Simulation summary

amorphous InGaZnO4 (a-InGaZnO4), O atom (bonded to 1 In, 1 Ga and 1 Zn; 2.97 Å from the defect) at an O vacancy (charge 0; the missing O was bonded to 1 In, 1 Ga and 2 Zn; nearest metals Ga at 1.7 Å, Zn at 1.8 Å, Zn at 2.3 Å, In at 2.4 Å and Zn at 3.2 Å) by r²SCAN (remark: not checked against measurements; a learned potential made the glass; with the core hole its sign may differ) => initial-state O 1s core-level binding energy shift relative to the O average in the defect-free film 0.01 eV, O 1s binding energy shift without final-state effects, relative to the same atom in the absence of the defect 0.03 eV
amorphous In-Ga-Zn oxide (In:Ga:Zn = 2:1:1), O atom (bonded to 2 In and 1 Zn; 3.99 Å from the defect) at interstitial H (charge -1; as H on metal; nearest metals Zn at 1.7 Å, In at 2.0 Å, Ga at 2.7 Å, In at 3.2 Å and In at 3.3 Å) by r²SCAN (remark: not checked against measurements; a learned potential made the glass; usually not the lowest form at this charge; without the cell's charged background, about 0.2 eV higher per unit of positive charge; with the core hole its sign may differ) => initial-state O 1s core-level binding energy shift relative to the O average in the defect-free film -0.25 eV, O 1s binding energy shift without final-state effects, relative to the same atom in the absence of the defect -0.01 eV
amorphous indium-zinc oxide (1:3 In:Zn), O atom (bonded to 1 In and 2 Zn; to 2 In and 2 Zn without the defect; 2.72 Å from the defect) at interstitial H (charge -1; as a hydroxyl; nearest metals Zn at 2.4 Å, Zn at 2.4 Å, In at 2.5 Å, In at 2.6 Å and Zn at 3.4 Å) by r²SCAN (remark: not checked against measurements; a learned potential made the glass; it may ionize in a larger cell; metals trap two of the electrons, and in HSE06 such forms are almost never as stable as charge +1; without the cell's charged background, about 0.2 eV higher per unit of positive charge; with the core hole its sign may differ) => initial-state O 1s core-level binding energy shift relative to the O average in the defect-free film -0.28 eV, O 1s binding energy shift without final-state effects, relative to the same atom in the absence of the defect -0.27 eV